Calculated properties

Q: What does r2SCAN+rVV10 give for a substrate-free Hf0.5Zr0.5O2 film 5 cation layers thick, cut parallel to the (-111) plane of the monoclinic P21/c crystal (alternating Hf and Zr planes, bare surfaces) (remark: not checked against measurements)?
A: The surface stress component parallel to the 6.73 Å lattice vector (positive = tensile) is 3.76 N/m, the surface stress σs perpendicular to the 6.73 Å cell vector (negative if compressive) is 2.26 N/m and the magnitude of the surface stress fxy (x along the 6.73 Å cell edge) is 0.13 N/m.